Calculated properties

1. fluorite-type cobalt disilicide: DFT (PBE) density of states within about 0.2 eV of the Fermi level 0.333 states/eV per atom, mean Fermi velocity 7.605 10⁵ m/s
2. rhombohedral Ge9 Si1 [R3m], -1.2% equibiaxial strain in (0001): DFT (PBEsol) lattice constant a 3.947 Å, lattice constant c 49.08 Å, density 5.129 g/cm³, mean distance to the nearest neighbour 2.421 Å, shortest distance from Si to its first shell of neighbours 2.398 Å, longest distance from Si to its first shell of neighbours 2.409 Å